Calculated properties

formula; symmetry; system; theory; remark; result
Ni5Cu3; R-3m, no. 166; -; PBEsol+DMFT; -; "max. long-lived d moment (PM state) 0.321 μ_B; largest instantaneous d-electron local moment 1.017 μ_B; effective mass enhancement 2.133"
CuNiAl12; R-3, no. 148; -1.5% uniaxial strain parallel to [11-20]; EAM (force field); -; V/N 16 A^3/atom
FeCoPtNi; Pmmm, no. 47; -; DFT-PBEsol; without LO-TO splitting; highest phonon wavenumber at q = 0 (without LO–TO splitting) 249 cm^-1
ordered InAs0.25Sb0.75; Pc, no. 7; -; DFT-r2SCAN; -; "theoretical density 5.574 g cm⁻³; average nearest-neighbor distance 2.742 Å; length of lattice vector a 7.891 Å; b-axis lattice constant 9.133 Å; cell length c 7.881 Å; cell angle beta (conventional cell) 109.3 degrees"
C18H10F3NO6S4; P-1, no. 2; at a pressure of 1 GPa; HSE06+D3(BJ); doubtful: the cell isn't fully relaxed; calculated band-gap energy 1.8 eV
ordered Si0.25Ge0.75; P-4m2, no. 115; -; RPA@r2SCAN; -; formation energy 0.0 eV/atom
RbUO3Cl; P21/m, no. 11; ε = +3% along [100], all other strain components zero; DFT-PBEsol; -; ε(0) 11
Zr3PdNiCuAl3; P-6; +1.5% biaxial strain in the (11-20) plane; WC; -; N(E) within ~0.2 eV of EF 0.636 states/eV per atom